We ran RPBE at r2SCAN's lattice on As on Si's site next to interstitial O in 4H-SiC [P63mc] (4H polytype, charge -1, Cs symmetry) and found that its mean distance from O to 3 Si neighbours (for the defect's O) is 1.748 Å.
We ran HSE06 at r2SCAN's lattice on an O antisite on the N site in Si2N2O [No. 36] (C1 geometry, q = +1) and found that its mean distance from O to 3 Si neighbours (for the defect's O) is 1.782 Å.